Crystal	Space group	System	Theory	Remark	Result
zirconium(IV) selenide	P-3m1, no. 164	in the unit cell of PtSe2	PBE+D3(BJ)	-	mean nearest-neighbour (NN) spacing 2.590 Å; mean Zr-site bond distance (CN = 6) 2.590 Å
PtSe2	-	sheet, -1% biaxial strain in its plane	GFN1-xTB (tight binding)	-	calculated min. direct gap 1.198 eV
ordered Cs0.5Rb1.5Se3	Cm, no. 8	(001) plane strained biaxially by -4.5%	MACE-MPA-0 (machine-learned potential)	doubtful: it relaxed to a cell whose proportions differ from the given one's by over 8%	elastic strain energy 8.832 meV/atom; mean biaxial stress (tension positive) -0.784 GPa
Zn5S3Te2	R3m	-	PET-OMat-S (machine-learned potential)	-	V/N 23.8 Å3/atom
Li4ScNbN4	P2/m, no. 10	-	PET-OMat-S (machine-learned potential)	-	formation energy from the elements -1.03 eV atom⁻¹
Al5BSb6	P3m1, no. 156	-	LAK	-	formation energy from the elements -0.03 eV atom⁻¹
Ni2HgSi	P4/mmm	at 12 GPa	DFT (LDA)	-	electronic DOS in a window of about ±0.2 eV centered on the Fermi energy 0.334 states/eV per atom; ⟨v_F⟩ 6.451 10⁵ m/s
ordered Sn0.375Si0.625	P-43m, no. 215	under uniaxial strain of +2.4% in the [111] direction	GFN1-xTB (tight binding)	-	elastic strain energy -25.13 meV/atom; longitudinal stress in uniaxial tension (+) or compression (−) 1.005 GPa